DFT (PBE) predicts that a (10-10)-oriented surface of rhombohedral intermetallic NiAl in R-3m, No. 166 (3.9 Å thick) has a D(E) averaged from about 0.2 eV below to about 0.2 eV above E_F of 0.688 states/eV per atom.

PBE+D3(BJ) gives a 2D form of 2H-NbS2 in P63/mmc, No. 194 (thickness of 5 layers) a D(E) averaged from about 0.2 eV below to about 0.2 eV above E_F of 0.859 states/eV per atom.